Computed values

Task: estimate the HSE06 on r2SCAN geometries result for an In atom (bonded to 5 O at 2.02 to 2.38 Å) in amorphous InGaZnO$_{4}$ with a low mass density of 4.75 g cm⁻³ (quenched, defect-free, sample ID 3) (remark: such values missed their lab check, which had only other elements; a learned potential made the glass).
Answer: quadrupole coupling C_Q of ¹¹⁵In -387 MHz